Formula	Symmetry	Method	Remark	Energy of mixing from Ge2SiC and Sn2SiC in the Pmn21 structure [meV/atom]
C$_4$Ge$_5$Si$_4$Sn$_3$	Cm, monoclinic	LAK	doubtful: it includes the strain energy of another functional's geometry	-25.09